Computed values

According to DFT (r2SCAN), magnesium indium aluminum oxide (Mg₂In₃AlO₈) (space group R-3m) (remark: without LO-TO splitting) has a highest-frequency Γ mode without LO–TO splitting of 640 cm-1. According to DFT (r2SCAN), copper indium gallium selenide (Cu₂InGaSe₄) (space group I-42m) has a lattice constant a of 5.709 Å, a length of lattice vector c of 11.35 Å, a density ρ of 5.632 g cm⁻³ and a mean NN distance of 2.441 Å. At the WC level, ScPdAs (space group F-43m) shows a bulk modulus B_0 of 120 GPa. At the HSEsol level, the Zr-Ti-Zn compound Zr₄TiZn (space group P4/mmm) shows a calculated E_gap of 0.00 eV. According to DFT (r2SCAN), Ga₂SbBi (space group P-4m2) (remark: doubtful: two programs disagree under PBEsol) has a density ρ of 6.423 g cm⁻³. According to rigid-ion Morse (force field), strontium calcium scandium oxide (SrCaSc₄O₈) (space group F-43m) (+2.25% (110) biaxial strain, out-of-plane dimension fixed) has a lowest ω_opt(Γ) (< 0 if imaginary) of 141.9 cm-1. At the DFT (r2SCAN) level, the Fe-In-Pb compound Fe₆In₅Pb (space group Immm) shows a formation enthalpy of 0.10 eV atom⁻¹. According to MACE-MPA-0 (machine-learned potential), lead germanide (PbGe₉) (space group Cm) has a G_H of 30.48 GPa, an isotropic Young's modulus in the Voigt–Reuss–Hill (VRH) scheme of 78.35 GPa, a Voigt-Reuss-Hill Poisson ratio ν_VRH of 0.285, a polycrystalline longitudinal elastic wave velocity v_l of 4.205 km/s, a polycrystalline transverse sound velocity of 2.304 km/s and a Θ_D (elastic) of 261.9 K. According to DFT (r2SCAN), MgCd₃STe₃ (space group Pm) has a lattice constant a of 7.764 Å, a b-axis lattice constant of 4.504 Å, a length of lattice vector c of 7.772 Å, a density ρ of 5.021 g cm⁻³, a mean NN distance of 2.672 Å and a conventional unit cell angle β of 109.1 deg. At the TM level, the Sc-Pt-Sn compound ScPt₂Sn (space group P6₃/mmc) shows an electronic density of states near the Fermi level (within about 0.2 eV) of 0.428 states/eV per atom. At the r²SCAN+D3(BJ) level, In2Ga2S3Se (space group R3m) (+2% biaxial strain in the (0001) plane) shows a calculated E_gap of 0.90 eV. At the rev-vdW-DF2 level, lithium calcium chloride (LiCaCl₃) (space group R3c) shows a second-order elastic constant C33 of 38.93 GPa, a second-order elastic constant C44 of 14.88 GPa, a Voigt-Reuss-Hill Poisson ratio ν_VRH of 0.290, a polycrystalline longitudinal elastic wave velocity v_l of 4.549 km/s, a polycrystalline transverse sound velocity of 2.475 km/s and a Θ_D (elastic) of 288.3 K. At the DFT (LDA) level, yttrium platinum boride (YPt₃B) (space group P4mm) shows a calculated E_gap of 0.00 eV. At the hybrid DFT (HSE06) level, La2FeAlO6 (space group I4/m) (+3% biaxial strain in the (001) plane) (remark: not the ground state) shows a lattice constant a of 5.593 Å, a length of lattice vector c of 7.597 Å, a density ρ of 6.381 g cm⁻³, a mean NN distance of 2.032 Å, a shortest Fe–neighbor distance in the first coordination shell of 1.943 Å and a d_max from Fe to its first coordination shell of 2.066 Å. At the LAK level, yttrium titanium niobium germanide (Y₂TiNbGe₂) (space group P-4m2) (constrained to the Sc₂TiNbGe₂ lattice) shows a magnetization M of 0.00 μB per atom. According to HSE06+D3(BJ), As₄Se₃ (tetraarsenic triselenide) (space group R-3m) (at a pressure of 4.5 GPa) has a volume of 19.7 Å3/atom.